DFT results

Calculations on the reaction Rh(EtCp)(chd)* → Rh(EtCp)* + chd* on Rh(111) (chd: 1,3-cyclohexadiene) with harmonic transition-state theory on rev-vdW-DF2 (remark: this method missed its lab check on barriers; a much lower path may exist; DFT didn't follow the whole path) yield a decadic logarithm of the forward rate coefficient in s⁻¹ at 200 °C of -8.8, a decadic logarithm of the forward rate coefficient in s⁻¹ at 300 °C of -5.0, a decadic logarithm of the forward rate coefficient in s⁻¹ at 400 °C of -2.3, a base-10 logarithm of the per-site reverse rate constant in s⁻¹ at 300 °C and unit coverages of -23.0 and a common logarithm of the reaction probability per molecule striking the surface from the gas at 300 °C of -9.5.
With DFT-r2SCAN, we obtain for a symmetric Pt(111)/a-HfO₂/Pt(111) capacitor structure (interface no. 1) (remark: one small model of the interface; the same calculation in HSE06 failed its lab check on electron barriers) an energy separation of the Fermi level above the oxide valence band maximum of 1.75 eV.
Calculations on interstitial H next to interstitial O in cubic Y2O3 in Ia-3 (in its lowest form at each charge) with DFT-r2SCAN (remark: not checked against measurements) yield a P_min (q = -1, E_F at VBM), lowest principal value of the elastic dipole tensor P_ij (P > 0 for expansion) of 4.9 eV, an elastic dipole tensor, middle principal component, q = -1, E_F at VBM, positive if the defect expands the lattice of 6.9 eV and a P_max(q = -1, E_F = E_VBM), largest eigenvalue of the elastic dipole tensor (positive = expansion) of 14.4 eV.
Calculations on a-HfO₂ (initially 6.7 OH/nm²) with 5.0 OH/nm² replaced by F (1.20 nm^2 surface supercell) with r2SCAN+rVV10 (remark: a rebuilt layer, which a real surface needn't reach; one patch of a glass that a learned potential made) yield a change in vacuum level on surface modification, aligned to the potential in the slab interior of 1.40 eV.
With r2SCAN ΔSCF, we obtain for an O atom (neighbours Ga at 1.85 Å (which has 4 O), Ga at 1.87 Å (5 O), Zn at 2.08 Å (4 O)) in amorphous Ga-Zn-O with Ga:Zn = 5:1 (melt-quench model no. 2, without defects) (remark: not checked against measurements; a learned potential made the glass) an O 1s BE shift vs. mean O BE of the defect-free film of -0.08 eV.
Calculations on phosphorus replacing silicon complexed with fluorine replacing oxygen in alpha-quartz SiO₂ in P3₂21 (charge 0, atom: O with 1 P at 1.60 Å and 1 Si at 1.61 Å, 1.5 Å from the defect) with HSE06 ΔSCF on r2SCAN geometries (remark: such values missed their lab check) yield an O 1s BE shift vs. pristine crystal of -0.12 eV.
Calculations on an H atom (of a hydroxyl; nearest O at 0.973 and 2.29 Å; its O has In at 2.21 Å (which has 6 O), In at 2.25 Å (6 O), In at 2.41 Å (7 O)) at interstitial H (charge +1; as a hydroxyl; nearest metals In at 2.7 Å, In at 2.8 Å, In at 2.8 Å, Ga at 3.0 Å and In at 3.2 Å) in amorphous In-Ga-O with In:Ga = 3:1 with LAK on r2SCAN geometries (remark: such values missed their lab check, which had only other elements; a learned potential made the glass; includes a lasting rearrangement of the glass) yield a ²H quadrupolar coupling constant (C_Q) of 0.279 MHz and a η (EFG) of 0.02.
Calculations on the reaction of the F⁻ anion with SiF₃–OSi(OH)F₂ (model compound for SiO₂) that cleaves the Si–O linkage in water (microsolvated by 3 extra waters, 1 mol/L etchant, associative route) with ωB97M-V/SMD//B3LYP-D4 (remark: this method missed its lab check; the vibrations don't confirm a saddle) yield a free energy of the Si–O bond-breaking transition state TS4 relative to the isolated reactants at 25 °C of -20.3 kJ mol⁻¹.
With DFT-r2SCAN, we obtain for Ge in Fd3̄m (under [221] uniaxial tensile stress) an elastic strain energy per atom under a tensile strain of 1% of 1.0 meV per atom, an elastic strain energy per atom under a tensile strain of 2.5% of 6.4 meV per atom, an elastic strain energy per atom under a tensile strain of 5% of 23.8 meV per atom, an elastic strain energy per atom under a tensile strain of 7.5% of 50.5 meV per atom, an elastic strain energy per atom under a tensile strain of 10% of 85.1 meV per atom and an elastic strain energy per atom under a tensile strain of 12.5% of 125.0 meV per atom.
With detailed balance with unit sticking on r2SCAN+rVV10//rev-vdW-DF2, we obtain for the cyclic adsorbate cyclo[C(CHCH₂)CHCHCHCHCH] on a Ru(101̄5) slab (remark: the same calculation in rev-vdW-DF2 missed its lab check on binding energies) a log₁₀ of the desorption rate coefficient in s⁻¹ at 200 °C of -27.9, a log₁₀ of the desorption rate coefficient in s⁻¹ at 300 °C of -19.7 and a log₁₀ of the desorption rate coefficient in s⁻¹ at 400 °C of -13.9.
Calculations on Bi(NH₂)₂⁻(g) → Bi(NH₂)⁻(g) + NH₂(g) with ωB97M-V//ωB97X-D3(BJ) (remark: not checked against measurements) yield an energy change on dissociation at 0 K of 2.11 eV.
Calculations on an In atom (bonded to 7 O; to 6 O without the defect; 3.64 Å from the defect) at an O vacancy holding one H (charge +1; as H on metal; the missing O was bonded to 2 Ga and 1 Zn; nearest metals Ga at 1.7 Å, Zn at 1.8 Å, Ga at 2.1 Å, Zn at 3.6 Å and In at 3.6 Å) in InGaZnO₄ (amorphous, quench rate = 3 K/ps) with LAK on r2SCAN geometries (remark: such values missed their lab check, which had only other elements; a learned potential made the glass; includes a lasting rearrangement of the glass) yield a C_Q(¹¹⁵In) of -78 MHz.
Calculations on an O atom (neighbours Zn at 1.97 Å (which has 4 O), Zn at 1.97 Å (4 O), Zn at 1.98 Å (4 O), Zn at 2.02 Å (4 O); 2.38 Å from the defect) at interstitial H (charge 0; as H on metal; nearest metals Zn at 1.7 Å, Zn at 1.7 Å, Zn at 2.6 Å, Zn at 2.8 Å and Zn at 2.9 Å) in amorphous In-Zn oxide (In:Zn = 1:5) with LAK on r2SCAN geometries (remark: a learned potential made the glass; this form is never the stable one in HSE06) yield an isotropic component of the ¹⁷O hyperfine tensor of -50.4 MHz, a ¹⁷O hyperfine tensor eigenvalue closest to zero of -30.1 MHz, an oxygen-17 principal hyperfine parameter A of intermediate magnitude of -30.4 MHz and a principal value of A(¹⁷O) with the largest magnitude of -90.8 MHz.
With rev-vdW-DF2//r2SCAN+rVV10, we obtain for the reaction SiMe3(NMe2) → SiMe3* + NMe2* (SiMe3(NMe2) = (dimethylamino)trimethylsilane) on pristine Co(0001) (simulation cell cross-section 0.84 nm²) (remark: not checked against measurements) an energy of the adsorbed products relative to the separated reactants of -0.98 eV.
With HSE06 on r2SCAN geometries (VASP), we obtain for Ti_Ga at the (110) APB in Ga1 P1 in F4̄3m (after a lateral shift from the ideal structure, charge state +1) (remark: not checked against measurements) an E_seg at the site nearest the fault plane, negative for binding of 0.545 eV and a segregation energy at the lowest-energy site near the fault (negative = bound) of -0.061 eV.
With PBE0-D3(BJ), we obtain for the gas-phase reaction [GaCl2I]2 → 2 GaCl2I a ΔH_diss(298 K) of 92.4 kJ mol⁻¹ and a reaction entropy at 298 K and 1 bar of 183 J/(mol K).
Calculations on atomic H coadsorbed with 12.5 preadsorbed NH per nm² on Mo(110) (cell cross-section 1.12 nm^2) with optB88-vdW//rev-vdW-DF2 (remark: the same calculation in rev-vdW-DF2 missed its lab check on clean surfaces) yield a formation energy referenced to gas-phase H₂ of -0.35 eV and an E_ads − E_ads(clean surface), positive if weaker of 0.32 eV.
Calculations on a surface Ir atom (bonded to 9 Ir, and to Cl of the adsorbate; 0.1 Å above the adsorbate-free surface's top heavy atom; one of 2 alike) beside intact adsorbed AlCl3 on bare Ir(111) surface (coverage = 0.98/nm2) with r2SCAN on r2SCAN+rVV10 geometries yield a ground-state partial charge on Ir from Bader analysis of 0.05 e and an atoms-in-molecules (AIM) charge on Ir with the core vacancy present and its charge counted of -0.10 e.
With transition-state theory on RPBE//r2SCAN+rVV10, we obtain for the ligand transfer F* + SiCl2(CH3)2 → Cl* + SiFCl(CH3)2, which hands Cl to a top In atom (originally bonded to 3 O and 3 F) on fluorinated bixbyite In₂O₃(111) with 3.4 F/nm² (1.78 nm^2 surface supercell) (remark: r2SCAN+rVV10 missed its lab check on barriers) a common logarithm of the reaction frequency per free site in s⁻¹ at 150 °C, gas supplied at 1 Torr of -21.0, a common logarithm of the reaction frequency per free site in s⁻¹ at 250 °C, gas supplied at 1 Torr of -17.0 and a common logarithm of the reaction frequency per free site in s⁻¹ at 350 °C, gas supplied at 1 Torr of -14.2.
Calculations on the transition state of the gas-phase reaction Hf(MeCp)2(CH3)2 + HOSiH2OSiH2OH → Hf(OSiH2OSiH2OH)(MeCp)(CH3)2 + MeCpH (singlet path, step 1 of 2; path: direct proton transfer from the second OH; second reactant: a molecular model of a pair of neighbouring silanols; surface modeled: silica; MeCpH: 1-methylcyclopentadiene) with ωB97X-D3(BJ) yield a modulus of the imaginary frequency ω‡ of 1064 1/cm, an additional inter-reactant Hf–O bond distance of 2.16 Å, a Hf–O Mayer BO (additional inter-reactant bond) of 0.53 and a Hirshfeld group charge Q of the atoms originating from the first reactant of -0.02 e.
Calculations on Ti(CH3CH(CH2)CH3)F3 adsorbed on Al-terminated γ-TiAl(110) with rev-vdW-DF2 yield a Bader charge on the adsorbate (net) of -1.88 e, an adsorption-induced work function change at a coverage of one adsorbate per 1.37 nm² of -0.20 eV and an upper end of the adsorbate's harmonic vibrational spectrum of 3032 1/cm.
With r2SCAN+rVV10, we obtain for hexagonal wurtzite Ga₀.₇₅Sc₀.₂₅N with compensating cation and N vacancies at sublattice site fractions of 2.08% and 2.08% respectively (stress-free, single Ga₃₅Sc₁₂N₄₇ special quasirandom structure, collective polarization reversal through the hexagonal-BN-like intermediate) (remark: this method missed its lab check; real films switch at far lower fields) a homogeneous-switching coercive field from the path's steepest slope, forward of 27.1 MV/cm and an E_c,int from the path's maximum slope, backward direction of 24.8 MV/cm.
Calculations on interstitial C near the interface of SiO₂ on the polar faces of 4H-SiC (2.1 Å into the amorphous SiO2 from interface 1, the Si face, (0001), of 4H-SiC against SiO2, bonded to 1 O at charge +2, bonded to 1 H + 1 O + 1 Si at charge -1) with DFT-r2SCAN (remark: one site in one model; shallow levels aren't counted; the defect moves or rebonds away from this site; its depth differs with its charge) yield a stable charge state at the VBM of 4H-SiC of 2 e.
With PBEsol ΔSCF on r2SCAN+rVV10 geometries, we obtain for a surface Mo atom (bonded to 2 N; 0.4 Å below the surface's top heavy atom; one of 8 alike) of bare (001) β-Mo₂N (remark: its lab check passed, but had no case like this; its calibration, in a metal, may not carry over) a Mo 3d5/2 core-level binding energy (CLBE, Fermi-level reference, aligned to one measured peak) of 228.05 eV.
Calculations on the elementary step Si₃H₈(ad) → SiH₃SiH₂(ad) + SiH₃(ad) on TiSi(210) terminated by Si atoms (axis order b < c < a) with optB88-vdW//rev-vdW-DF2 (remark: not checked against measurements; an adsorbate has partly split) yield a reaction energy for separately adsorbed reactants and products of -0.47 eV.
Calculations on 4H-SiC (P63mc) with Al on 2.08% of the Si sites (1.0×10²¹ cm⁻³) (periodic array of neutral dopants, site beside 4 C (hexagonal), at the undoped r2SCAN lattice, site symmetry 3m, no spin-orbit coupling) with TASK on r2SCAN geometries (remark: not checked against measurements; another form is close in energy, and other methods may prefer it) yield an E_V − E_F (undoped host with the same number of holes in jellium) of 0.167 eV.
With B2GP-PLYP-D3(BJ)//ωB97X-D3(BJ), we obtain for the gas-phase dissociative ionization e⁻ + LaHEt2 → LaEt2 + H⁺ + 2 e⁻ (remark: not checked against measurements) a reaction threshold energy from thermochemistry at 0 K of 16.47 eV.
Calculations on Al-site Sb at the (111) ISF in Al in Fm3̄m with PBEsol on rescaled r2SCAN geometries (VASP) (remark: not checked against measurements) yield an E_seg at the site nearest the fault plane, negative for binding of -0.120 eV.
Calculations on the reaction [CHO2]* + Ru(tmm)(CO)3 → [CHO2]Ru(tmm)(CO)2* + CO (Ru(tmm)(CO)3 = tricarbonyl(trimethylenemethane)ruthenium) at a full inhibitor layer of HCOOH (bound by HCOOH + NH2* → CHO2* + NH3; 4.3 per nm²) on amorphous Si₃N₄ film surface with NH₂ and NH site densities of 4.3 and 4.3 nm⁻², respectively (simulation cell cross-section 1.16 nm²) with r2SCAN+rVV10 (remark: not checked against measurements; an unconfirmed saddle; its edge-sharing tetrahedra may be unusually reactive; one patch of a glass that a learned potential made; the slab has a lower form) yield a transition-state energy relative to the separated reactants of 1.23 eV and an activation energy from the adsorbed state of 1.86 eV.
With DFT-r2SCAN, we obtain for a Ga atom (bonded to 4 O at 1.84 to 1.89 Å) in amorphous In-Ga-O with In:Ga = 1:1 (melt-quench model no. 3, without defects) (remark: such values missed their lab check; a learned potential made the glass) a ⁷¹Ga QCC (C_Q) of 13.5 MHz and a η (EFG) of 0.39.
With DFT-r2SCAN, we obtain for an O atom (bonded to 3 Ga; 3.12 Å from the defect) at an O vacancy holding one H (charge +1; as H on metal; the missing O was bonded to 4 Ga; nearest metals Ga at 1.8 Å, Ga at 2.1 Å, Ga at 2.2 Å, Ga at 2.3 Å and Ga at 3.4 Å) in am-Ga₂O₃ (remark: not checked against measurements; a learned potential made the glass; without the cell's charged background, about 0.2 eV higher per unit of positive charge; with the core hole its sign may differ) an O 1s binding energy shift in the initial-state approximation, relative to the O mean in the pristine film of 0.25 eV and an initial-state contribution to the O 1s binding energy shift, referenced to the same atom with no defect present of 0.20 eV.
Calculations on the perfect 0° (screw) dislocation in Al1 P1 in F4̄3m (Burgers vector 1/2⟨110⟩, line along ⟨110⟩, core structure: glide set, reconstructed with a double period, dipole array with cores 19 Å apart) with DFT-r2SCAN (remark: not checked against measurements) yield an E_c at r_0 = b of 0.525 eV/Å, an E/L (core + elastic) of 0.918 eV/Å, a prelogarithmic energy factor of 0.360 eV/Å and an excess volume per unit length, ΔV/L of 1.6 Å³/Å.